Calculated properties

## monoclinic NaBiS2 in C2/c
PBE results
density: 5.00 g/cm³
energy above competing phases: 23 meV/atom
cohesive energy: 3.17 eV/atom

## hexagonal NaIrB in P6_3/mmc
r²SCAN results
density: 7.68 g/cm³
cohesive energy: 4.98 eV/atom
states at Fermi level: 0.19 per eV per atom

## orthorhombic Gd2Pd in Pnma
r²SCAN results
density: 8.93 g/cm³
energy above competing phases: 29 meV/atom
cohesive energy: 4.61 eV/atom
states at Fermi level: 0.64 per eV per atom

## rhombohedral HoAgSe2 in R3m
r²SCAN results
density: 6.79 g/cm³
energy above competing phases: 28 meV/atom
measured: HoAgSe2 (tetragonal, AgYbS2 type, I41md): density = 7.42 g/cm³ (X-ray)

## ZrNi4C2 in P42/mnm
r²SCAN results
density: 8.36 g/cm³
cohesive energy: 5.68 eV/atom
states at Fermi level: 0.807 per eV per atom

## monoclinic AgMnF4 in P2_1/c
r²SCAN+U results
density: 5.08 g/cm³
energy above competing phases: -14 meV/atom

## Co4F11 in P1
r²SCAN results
density: 3.63 g/cm³
energy above competing phases: 49 meV/atom
cohesive energy: 4.03 eV/atom
states at Fermi level: 0.89 per eV per atom

## LiTl2TaS4 in I-4
PBE results
density: 5.34 g/cm³
energy above competing phases: 35 meV/atom
cohesive energy: 4.08 eV/atom